Simulation summary

OH-terminated amorphous InGaZnO$_4$ (6.9 OH nm⁻²), C atom (bonded to H and 2 C; one of 5 alike) of intact adsorbed aniline, coverage 0.86 per nm² by r2SCAN on r2SCAN+rVV10 geometries (remark: one small patch, and a learned potential made the glass; the surface is metastable, as it has a lower form) => ground-state QTAIM charge of C -0.01 e, C Bader charge (core-hole state, incl. hole charge) -1.25 e, Bader electrons gained by the adsorbate upon core-hole creation (overestimates the charge transfer) 0.13, max–min spread in initial-state C 1s chemical shifts among like atoms 0.18 eV